Simulation summary

With r2SCAN, we obtain for TaAl [Pm-3m] an E_form of 0.07 eV atom⁻¹. In experiments on TaAl (phase not stated), the formation enthalpy is -19.2 kcal/mol (298 K). Calculations on hexagonal ZnPo (zinc polonide) [P63mc, #186] with HSE06 yield an E_form of -0.38 eV atom⁻¹. Calculations on tetragonal Hf2Cu2AlSiAs2 [P-4m2, #115] with PBEsol yield an E_form of -0.54 eV atom⁻¹. With OFR2, we obtain for tetragonal FeCu8 [I4/mmm, #139] (remark: doubtful: it includes the strain energy of another functional's geometry) an E_form of 0.09 eV atom⁻¹. Calculations on CdN6 [P21/c] with PBEsol+D3 (remark: doubtful: it includes the strain energy of another functional's geometry) yield an E_form of 0.30 eV atom⁻¹. In experiments on CdN6 (Pbca), the formation enthalpy is 108 kcal/mol (298 K). Calculations on monoclinic Sn2GeZnO4 [Pm, #6] with GAM (remark: doubtful: it includes the strain energy of another functional's geometry) yield an E_form of -1.06 eV atom⁻¹. With SevenNet-l3i5 (machine-learned potential), we obtain for hexagonal ZrVSi [P-62m, #189] (remark: doubtful: it relaxed to a cell whose proportions differ from the given one's by over 8%) an E_form of -0.66 eV atom⁻¹. With PET-OMat-S (machine-learned potential), we obtain for hexagonal HfCuSn [P-62m, #189] an E_form of -0.21 eV atom⁻¹. With WC, we obtain for orthorhombic Ti3W [Immm, #71] (remark: doubtful: it includes the strain energy of another functional's geometry) an E_form of 0.01 eV atom⁻¹. Calculations on YAlTa2O8 [I-4] with PBEsol yield an E_form of -3.10 eV atom⁻¹. With rSCAN, we obtain for MgBi2O6 [P42/mnm] (remark: doubtful: it includes the strain energy of another functional's geometry) an E_form of -1.44 eV atom⁻¹. Calculations on tetragonal Ba2RuCdN [P4/mmm, #123] with r²SCAN+SOC yield an E_form of -0.38 eV atom⁻¹. Calculations on rhombohedral BaAl2SnO6 [R-3, #148] with r2SCAN yield an E_form of -2.86 eV atom⁻¹. With PET-OMat-S (machine-learned potential), we obtain for trigonal Ga3NAs2 [P3m1, #156] an E_form of -0.11 eV atom⁻¹. With vdW-DF-cx, we obtain for rhombohedral VHg [R-3m, #166] (remark: not the ground state; doubtful: it includes the strain energy of another functional's geometry) an E_form of 0.26 eV atom⁻¹. With BEEF-vdW, we obtain for Ti2VMoTe8 [Pmm2] (remark: doubtful: it includes the strain energy of another functional's geometry) an E_form of -0.39 eV atom⁻¹.